tetragonal SrTiO₃(001) with a TiO₂ top layer, originally bare, after O-to-F substitution of 9.9 O per nm² at 2 F per replaced O (periodic surface cell, 1.21 nm² in area) was studied in r2SCAN+rVV10 (remark: a rebuilt layer, which a real surface needn't reach; the slab may be too thin), where its number of broken back bonds per cell equals 35. Br-covered GaAs(110) at a coverage of 17.7 Br atoms/nm², starting from the clean surface (periodic surface cell, 1.35 nm² in area) was studied in r2SCAN+rVV10 (remark: a lower structure may exist; a rebuilt layer, which a real surface needn't reach), where its number of broken back bonds per cell equals 38.